r2SCAN+rVV10 gives the (223) surface of Ti4GeSi7 (P-1) a surface energy γ of 1.79 J m-2.